DFT results

Crystal; Space group; System; Theory; Result
Sc1.8In0.2Si2O7; C2/m, #12; random mixed crystal; r2SCAN; "mixing energy per atom (ΔE_mix) 0.9 meV atom⁻¹; alloy interaction parameter 0.053 eV per shared site; ρ_calc 3.55 g/cc; volume expansion relative to Vegard's rule 0.0 %"
Ca0.375La0.625VO3; Pnma, #62; random mixed crystal; r2SCAN+U; "mixing energy per atom (ΔE_mix) -5.2 meV atom⁻¹; alloy interaction parameter -0.111 eV per shared site; net spin magnetic moment per atom 0.00 Bohr magnetons per atom; ρ_calc 5.73 g/cc; volume expansion relative to Vegard's rule 0.2 %"
SrSi0.5Ge0.5O3; C2/c; random alloy; r2SCAN; "mixing energy per atom (ΔE_mix) 2.9 meV atom⁻¹; alloy interaction parameter 0.059 eV per shared site; ρ_calc 4.00 g/cc; volume expansion relative to Vegard's rule 0.0 %"
CaV0.875Ti0.125O3; Pnma, #62; random mixed crystal; r2SCAN+U; "mixing energy per atom (ΔE_mix) 0.0 meV atom⁻¹; alloy interaction parameter -0.001 eV per shared site; ρ_calc 4.25 g/cc; volume expansion relative to Vegard's rule 0.1 %"
Cr0.5Fe0.5B4; Pnnm, #58; random mixed crystal; r2SCAN; "mixing energy per atom (ΔE_mix) -0.4 meV atom⁻¹; alloy interaction parameter -0.009 eV per shared site; net spin magnetic moment per atom 0.02 Bohr magnetons per atom; ρ_calc 4.46 g/cc; volume expansion relative to Vegard's rule 0.5 %"
Sc0.75Zr2.25Fe2Si3; Cmcm; random alloy; r2SCAN; "mixing energy per atom (ΔE_mix) 6.0 meV atom⁻¹; alloy interaction parameter 0.086 eV per shared site; ρ_calc 5.64 g/cc; volume expansion relative to Vegard's rule 0.0 %"
Cu2Ge0.267Sn0.733Te3; Imm2; random alloy; r2SCAN+rVV10; "mixing energy per atom (ΔE_mix) 1.6 meV atom⁻¹; alloy interaction parameter 0.050 eV per shared site; ρ_calc 6.16 g/cc; volume expansion relative to Vegard's rule -0.1 %"
Ca1.5Sr0.5N; R-3m, #166; random mixed crystal; r2SCAN+rVV10; "mixing energy per atom (ΔE_mix) 8.0 meV atom⁻¹; alloy interaction parameter 0.064 eV per shared site; ρ_calc 2.60 g/cc; volume expansion relative to Vegard's rule 0.3 %"